Formula & System & Method & Remark & Bulk-to-segregation-site energy difference for the solute, substitutional in bulk Al$_3$Sc as reference (negative = exothermic segregation) [eV] \\
\hline
Co on the Al site at the coincidence interface between Al$_3$Sc(111) and N-terminated TaN(0001) in the WC structure & most compressed Al site, solute density 1/0.87 nm⁻², coincidence cell 1:4, twist 0°, ε(TaN) = -1.6%, -1.6% & r²SCAN & not checked against measurements; an idealized interface, with no sites tried inside the TaN & 0.25 \\